First-principles data

According to HSE06, the (101) surface of Sc4Rh5In in P4/mmm (12.6 Å film) has a work function of 3.27 eV.

According to WC, the (110) surface of AuInSb in F-43m (7.1 Å film) has a work function of 4.45 eV.

At the LDA level, a (100)-oriented film of Al2GaLaPd (~9 Å thick ({100} of the parent tetragonal lattice), outermost Al replaced by Tl) shows a work function of 4.30 eV.

According to PBEsol, the (10-10) surface of ScAgGe in P-62m (7.9 Å film) has a work function of 3.85 eV.

According to PBEsol, the (001) surface of Pd2Te in I4/mmm (4.1 Å film) has a work function of 4.31 eV.

According to HSE03+SOC, a (110)-oriented film of LaMg8 (slab thickness ca. 14 Å, Miller indices {100} in the underlying cubic lattice, In substitution at the outermost Mg positions) has a work function of 4.02 eV.

At the LDA level, a (100)-oriented surface of Si2TiZr in Pmn21, No. 31 (film 3.7 angstroms in thickness) shows a work function of 4.28 eV.

According to PBEsol+U, a (110)-oriented film of CuLaRhY (approximately 10 Å thick) has a work function of 2.84 eV.

At the PBEsol level, the (100) surface of UMn4P2 in P42/mnm (10.4 Å film) (remark: doubtful: the cells may be in different spin or electronic states, so their differences needn't come from the stated change) shows a work function of 4.64 eV.

At the r2SCAN+rVV10 level, a (110)-oriented surface of Ag3Ti4 in I4/mmm, No. 139 (film 4.1 angstroms in thickness) shows a work function of 3.88 eV.

At the PBEsol level, a (100)-oriented surface of Mg7Sn in I4/mmm, No. 139 (film 8.9 angstroms in thickness) shows a work function of 3.75 eV.

According to HSE06, a (11-20)-oriented surface of AlRu4Ta3 in R-3m, No. 166 (film 4.4 angstroms in thickness) has a work function of 4.56 eV.